r2SCAN gives LaPd2Ge2 in I4/mmm a volume of 19.5 Å³/atom. HSEsol predicts that Al2InGaO6 in P-6m2 has a theoretical smallest direct gap of 3.615 eV. PBE+U gives Li4Fe3NiO8 in R-3m a magnetic moment of 1.00 μB/atom. LDA gives F$_2$HfI$_2$ in Cmmm (+1.6% [100] uniaxial strain) a theoretical band gap of 1.34 eV. PBE predicts that CdO$_2$Zn in P3m1 (+2.4% biaxial strain parallel to (0001)) (remark: without LO-TO splitting) has a highest zone-center phonon of 502 cm-1. PBE predicts that Hg$_2$Te$_3$Zn in Imm2 (-2.25% [100] uniaxial strain) has a longest distance from Te to its first shell of neighbours of 2.872 Å and a mean transverse strain of 0.681 %. LDA gives HFeSe2 in Pnnm a magnetic moment of 0.16 μB/atom. MACE-MPA-0 (machine-learned potential) predicts that N$_2$VZr in P4/mmm (remark: not the ground state) has a shear modulus (Hill average) of 100.7 GPa, a Young's modulus (Hill average) of 263.6 GPa, an elastic constant C11 of 364.7 GPa, an elastic constant C12 of 171.1 GPa, an elastic constant C13 of 144.3 GPa and an elastic constant C33 of 421.2 GPa. PBE gives Mn3AlC in Pm-3m (-2.4% uniaxial strain along [110], other dimensions held) a mean distance to the nearest neighbour of 2.031 Å, a shortest distance from Al to its first shell of neighbours of 2.623 Å and a longest distance from Al to its first shell of neighbours of 2.687 Å. PBEsol predicts that cubic perovskite lead metastannate (remark: doubtful; without LO-TO splitting) has a highest zone-center phonon of 677 cm-1. PET-MAD-S 1.6+D3(BJ) (machine-learned potential) predicts that S$_{10}$Sn$_3$Ti$_2$ in C2/m (+0.75% [010] uniaxial strain) has a volume of 21.6 Å³/atom. MACE-MPA-0 (machine-learned potential) predicts that Ru$_2$TiW in P4/mmm has a shear modulus (Hill average) of 122.4 GPa, a Young's modulus (Hill average) of 320.4 GPa, an elastic constant C11 of 436.9 GPa, an elastic constant C12 of 145.7 GPa, an elastic constant C13 of 219.4 GPa and an elastic constant C33 of 496.3 GPa. PET-MAD-S 1.6 (machine-learned potential) predicts that GaSb in F-43m (on the lattice of InSb) has a shear modulus (Hill average) of 25.30 GPa, a Young's modulus (Hill average) of 56.25 GPa, an elastic constant C11 of 51.14 GPa, an elastic constant C12 of 10.63 GPa, an elastic constant C44 of 29.37 GPa and a Poisson's ratio (Hill average) of 0.112. Measurements on unstrained GaSb (cubic, F-43m) find a Young's modulus of 76 GPa (298 K). Measurements on unstrained GaSb (phase not stated) find a shear modulus of 34.2 GPa (isotropic average). Measurements on unstrained GaSb (sphalerite, F-43m) find a Poisson's ratio of 0.3. PET-OMAD-S+D3(BJ) (machine-learned potential) predicts that Sc6YN7 in R-3m has a volume of 11.3 Å³/atom. PET-MAD-S 1.6 (machine-learned potential) predicts that BiCa$_2$ in I4/mmm has a formation energy of -0.92 eV/atom. PET-OMAD-S (machine-learned potential) gives Au$_2$BKN$_2$ in I4/mmm a lowest optical phonon at the zone centre (negative if imaginary) of -166.8 cm⁻¹.